When Y2AuGa3 [P3m1] is calculated with a learned potential, on slabs that it relaxed and DFT didn't, the average surface energy of the equilibrium crystal shape from slabs relaxed with a machine-learned potential rather than DFT is 1.47 J m-2, the area fraction of the dominant facet family in the Wulff shape (MLIP-relaxed slabs, no DFT relaxation) is 28 %, the equilibrium morphology flatness from MLFF-optimised slabs without DFT re-optimisation is 1.193, the Wulff shape elongation (MLIP-relaxed slabs, no DFT relaxation) is 1 and the sphericity of the equilibrium crystal shape from slabs relaxed with a machine-learning potential rather than DFT is 0.96.
We ran the study of doping limits (r2SCAN, against HSE06's band edges) on ZnBe2Te3 [Imm2] and found that its p-type doping limit relative to the valence band maximum is -0.86 eV and its n-type Fermi-level pinning position below the conduction band edge is 0.84 eV.
We ran r2SCAN on Ga41Mo8O [P1] (spin-restricted) and found that its density ρ is 7.08 g cm⁻³, its cohesion energy is 3.45 eV per atom and its density of states at the Fermi level is 0.361 per eV per atom.
When Ca2GaPt2(101) surface [C2/c] is calculated with LDA, the E_surf is 1.11 J m-2.
When the (100) surface of Y4GaSe3 [Pm-3m] is calculated with RPBE, the RPBE adsorption energy of N is -0.10 eV.
We ran r2SCAN on Ga6Hf3V2(012) surface [Pmmn] and found that its E_surf is 1.86 J m-2.
When Ga4Np [Imma] is calculated with r2SCAN, the modulus of elasticity in shear is 50 GPa and the E-modulus is 123 GPa.
We ran r2SCAN on O5Pb2W(11-1) surface [C2/m] and found that its E_surf is 0.29 J m-2.
When BaPRbS4(101) surface [Pnma] is calculated with r2SCAN+rVV10, the electron affinity (semilocal DFT) is 2.43 eV and the semi-local DFT ionization potential (IP) is 4.95 eV.
We ran r2SCAN on Be2GeN4Si [Pc] and found that its bulk modulus B is 222 GPa.
We ran r2SCAN on Pd5AuTe [P4/mmm] and found that its net spin moment is 0.00 μB per atom.
We ran r2SCAN on Sc2FeC2 [C2/m] and found that its net spin moment is 0.00 μB per atom.
We ran HSE06 on Li3AlH6 [R-3] and found that its calculated smallest direct gap is 4.91 eV.
We ran HSE06 on KAuI4 [P21/c] and found that its calculated smallest direct gap is 0.94 eV and its calculated band gap with SOC is 0.81 eV.
We ran rev-vdW-DF2 on 1T-platinum disulphide and found that its net spin moment is 0.00 μB per atom.
We ran the study of doping limits (r2SCAN+rVV10, against HSE06's band edges) on CuErS2 [Pnma] and found that its n-type Fermi-level pinning position below the conduction band edge is 1.25 eV, its p-type doping limit relative to the valence band maximum is 0.39 eV and its larger of the n-type and p-type doping limits is 1.25 eV.
We ran r2SCAN+rVV10 on MnRhAl2 [I4/mmm] and found that its net spin moment is 0.00 μB per atom.
When AsInSe [C2/m] is calculated with r2SCAN+rVV10, the calculated isolated monolayer bandgap is 0.62 eV.
We ran r2SCAN on Ni2B (dinickel boride) [I4/mcm] and found that its elongation of the Wulff polyhedron is 1, its ECS flatness is 1.01, its ⟨γ⟩_Wulff is 2.47 J m-2, its formation energy at a particle size of 5 nm is -0.125 eV per atom, its ECS sphericity is 0.97 and its relative area of the {001} form in the equilibrium morphology is 3 %.
When Ag4In4SbTe16Zn7 [I-4] is calculated with HSEsol, the net spin moment is 0.00 μB per atom.
When Cr5O12(100) surface [Pbcn] (on: anion) is calculated with r2SCAN+U, the anion-site hydrogen adsorption energy ΔE_ads is -1.01 eV.
When KWSbO6 [Ima2] is calculated with HSE06, the calculated band-gap energy is 4.43 eV.
We ran HSEsol on CaCd15Se32Zn16 [I-4m2] and found that its calculated band-gap energy is 1.82 eV.
We ran r2SCAN+rVV10 on Li2Nb3O10Sr2(001) surface [I4/mmm] and found that its work function φ is 2.52 eV.
We ran derived from HSE06, and from the study of self-trapping (r2SCAN+rVV10, with the carrier's self-interaction removed), with any spin-orbit correction on Bi2MgTiO6 (bismuth magnesium titanate) [Pc] and found that its calculated conduction band minimum relative to the small hole polaron level, with any spin-orbit correction to Eg is 2.40 eV.
We ran r2SCAN+rVV10 on Hf4N2Zn [R-3m] and found that its modulus of elasticity in shear is 107 GPa and its E-modulus is 267 GPa.
We ran r2SCAN on O15Sr5Ta4 [P-3m1] and found that its density ρ is 7.27 g cm⁻³, its energy relative to competing phases is 14 meV/atom and its cohesion energy is 6.79 eV per atom.
When the (111) surface of Zr2Ge [I4/mcm] is calculated with LDA, the work function φ is 3.98 eV.
We ran r2SCAN+rVV10 on NaCHN4·H2O [Pmma] and found that its modulus of elasticity in shear is 12 GPa and its E-modulus is 32 GPa.
We ran r2SCAN on BCl3Y3 [I4_132] and found that its net spin moment is 0.00 μB per atom.
We ran r2SCAN on Be4OsZr [F-43m] and found that its modulus of elasticity in shear is 114 GPa and its E-modulus is 284 GPa.
When CaMn2Ge2 [I4/mmm] is calculated with r2SCAN, the minimum anti-site pair energy is 2.60 eV.